Calculated properties

| Crystal | Space group | System | Method | Result |
|---|---|---|---|---|
| CdAlInTe4 | No. 82 | - | PET-MAD-S 1.6 (machine-learned potential) | bulk modulus B_0 27 GPa |
| ordered Hf0.5Zr0.5NbO4 | No. 10 | uniaxial [001] strain of -0.8% | DFT (PBE) | theoretical band gap E_g 0.0 eV |